{"formula": "In₂Ir₂Sr", "sg": "#139", "case": "Al at the In position (Al_In), on 1 of 10 sublattice sites", "xc": "PET-OMat-S (machine-learned potential)", "substitution energy [eV]": -0.75}